* BaSrBr₂I₂ (Imma): GGA-PBEsol hole mass (harmonic mean over directions) 0.922 m_e, shear modulus (Hill average) 8.02 GPa, Young's modulus (Hill average) 21.92 GPa, highest zone-centre vibration of the computed cell 148.5 cm⁻¹, Poisson's ratio (Hill average) 0.366, longitudinal speed of sound in a polycrystal 2.744 km/s
* Cd₃ZnSTe₃ (R3m), biaxial ε_∥ = -3%, (112̄0) plane: Stillinger-Weber (force field) volume 29.0 Å³/atom